Computed values

crystal, space group, system, method, remark, result
WNiCoCu, F-43m, -, MACE-MPA-0 (machine-learned potential), doubtful: the cell is unstable against strain in DFT, elastic stiffness constant C11 208.5 GPa; elastic stiffness constant C12 235.8 GPa; elastic stiffness constant C44 161.2 GPa
ordered BeHg0.5Zn0.5Te0.5Se1.5, Cm, +1.6% biaxial strain in the (001) plane, r²SCAN, -, lattice parameter a 28.07 Å; lattice constant b 4.041 Å; c lattice constant 6.808 Å; density ρ 5.779 g/cc; mean NN distance 2.403 Å; min. Be–1NN distance 2.266 Å
MgTiRh4Zn2, P4/mmm, P4/mmm order with 67% unlike pairs, r2SCAN+SOC, -, electronic DOS in a window of about ±0.4 eV centered on the Fermi energy 0.388 states/eV per atom
Y3Sc2InN6, Pmm2, -, HSE, -, theoretical band gap 1.5 eV